Simulation summary

At the r2SCAN+rVV10 level, orthorhombic perovskite lanthanum indate shows a formation energy from the elements of -2.87 eV/atom.

According to r2SCAN meta-GGA, Ho<sub>2</sub>Pd<sub>2</sub>Pb intermetallic [#65] has a shear modulus μ of 28 GPa and a tensile modulus of 76 GPa.

At the DFT (PBEsol) level, the (0001) face of Zr<sub>5</sub>NiSn<sub>3</sub> intermetallic [#193] (no spin) shows a surface energy γ of 1.67 J m⁻².

According to r2SCAN meta-GGA, the (110) surface of Y2PdIn [Fm-3m] has a surface energy γ of 0.90 J m⁻².